DFT results

formula & case & functional & remark & thermochemical threshold energy at 0 K [eV] \\
\hline
dissociation of an isolated RuH(PF3)4 molecule into Ru(PF3)4 and H⁻ upon capture of a free electron & - & B2GP-PLYP-D3(BJ)//ωB97X-D3(BJ) & not checked against measurements & 2.08 \\
the gas-phase dissociative electron attachment e⁻ + CF3CH2CHF2 → CHF2CH2⁻ (as loosely held pieces) + CF3 & parent molecule: 1,1,1,3,3-pentafluoropropane & ωB97M-V//ωB97X-D3(BJ) & not checked against measurements & 2.42 \\
gas-phase dissociative ionization e⁻ + TiCl4(NCMe) → TiCl3(NCMe) + Cl⁺ + 2 e⁻ & NCMe: acetonitrile & PBE0-D3(BJ)//ωB97X-D3(BJ) & not checked against measurements & 16.05 \\
the gas-phase ion-pair formation e⁻ + SiF(NH3) → Si(NH3)⁺ + F⁻ + e⁻ & - & CCSD(T)//ωB97X-D3(BJ) & not checked against measurements & 8.95 \\
gas-phase dissociative ionization e⁻ + SiCl4(PMe3) → SiCl4 + PMe3⁺ + 2 e⁻ & - & r2SCAN-D4//ωB97X-D3(BJ) & not checked against measurements & 7.75 \\
dissociation of an isolated CH2(SiH3)2 molecule into SiH3CHSiH3 and H⁻ upon capture of a free electron & parent molecule: 1,3-disilapropane & r2SCAN-D4//ωB97X-D3(BJ) & not checked against measurements & 3.31 \\
Cl⁻ + TaCl3⁺ ion-pair channel of gas-phase TaCl4 under electron impact & - & PBE0-D3(BJ)//ωB97X-D3(BJ) & not checked against measurements & 8.40 \\
gas-phase dissociative ionization e⁻ + IrCp(C2Me2) → Ir(C2Me2)⁺ + Cp + 2 e⁻ & C2Me2: 2-butyne & r2SCAN-D4//ωB97X-D3(BJ) & not checked against measurements; a ground state's spin is unsure & 11.58 \\
H⁻ + AlHBr⁺ ion-pair channel of gas-phase AlH2Br under electron impact & - & ωB97M-V//ωB97X-D3(BJ) & not checked against measurements & 10.02 \\
gas-phase dissociative ionization e⁻ + InEt2(hmds) → InEt2 + hmds⁺ (rearranged) + 2 e⁻ & hmds: bis(trimethylsilyl)amido & ωB97M-V//ωB97X-D3(BJ) & not checked against measurements & 9.27 \\
the gas-phase dissociative ionization e⁻ + Hacnac → CH3NHC(CH)CH3 + CH3CO⁺ + 2 e⁻ & parent molecule: 4-methylamino-3-penten-2-one & r2SCAN-D4//ωB97X-D3(BJ) & - & 11.54 \\
the gas-phase dissociative electron attachment e⁻ + tBu-amd → (CH3)2CNC(CH3)NC(CH3)3 + CH3⁻ & parent molecule: the neutral radical of the N,N'-di-tert-butylacetamidinato ligand & B2GP-PLYP-D3(BJ)//ωB97X-D3(BJ) & not checked against measurements & 0.56 \\
Br-loss channel forming CrO2Br⁻ in DEA to gaseous CrO2Br2 & - & B2GP-PLYP-D3(BJ)//ωB97X-D3(BJ) & not checked against measurements; the double hybrid and the other functionals disagree & 0.82 \\
gas-phase dissociative electron attachment e⁻ + CH2=CHCN → C2H3⁻ + CN & parent molecule: acrylonitrile & r2SCAN-D4//ωB97X-D3(BJ) & not checked against measurements & 5.04 \\
reaction Te(SiH3)2(g) + e⁻ → Te(SiH3)⁻(g) + SiH3(g) & - & B2GP-PLYP-D3(BJ)//ωB97X-D3(BJ) & not checked against measurements & 0.39 \\
gas-phase reaction e + TaH → Ta⁺ + H + 2e & - & PBE0-D3(BJ)//ωB97X-D3(BJ) & not checked against measurements; includes a large, rough spin-orbit shift; a ground state's spin is unsure; an atom's spin-orbit lowering may be too small & 9.71 \\
electron-impact production of Br⁺ from gaseous AuBr with neutral Au and 2 free electrons in the final state & - & r2SCAN-D4//ωB97X-D3(BJ) & not checked against measurements; includes a large, rough spin-orbit shift & 14.56 \\
gas-phase dissociative electron attachment e⁻ + W(CO)5(CNMe) → W(CO)5⁻ + CNMe & CNMe: methyl isocyanide & r2SCAN-D4//ωB97X-D3(BJ) & not checked against measurements & -0.12 \\
gas-phase ion-pair formation e⁻ + MoCp(CO)3 → MoCp(CO)2⁻ + CO⁺ + e⁻ & - & ωB97M-V//ωB97X-D3(BJ) & not checked against measurements & 14.70 \\
O⁻ + GaBr⁺ ion-pair channel of gas-phase GaOBr under electron impact & - & CCSD(T)//ωB97X-D3(BJ) & not checked against measurements & 11.45 \\
gas-phase dissociative ionization e⁻ + GeHMe3 → GeHMe2⁺ + CH3 + 2 e⁻ & - & PBE0-D3(BJ)//ωB97X-D3(BJ) & not checked against measurements & 10.05 \\
gas-phase dissociative ionization e⁻ + TeH(vinyl) → TeH + C2H3⁺ + 2 e⁻ & - & ωB97M-V//ωB97X-D3(BJ) & not checked against measurements & 11.00 \\
gas-phase dissociative electron attachment e⁻ + AlMe2(SiMe3) → AlMe2 + SiMe3⁻ & - & r2SCAN-D4//ωB97X-D3(BJ) & not checked against measurements & 2.01 \\
process PdH2(g) + e⁻ → PdH(g) + H⁺(g) + 2e⁻ & - & B2GP-PLYP-D3(BJ)//ωB97X-D3(BJ) & not checked against measurements; a species has a lower, rearranged form & 14.63 \\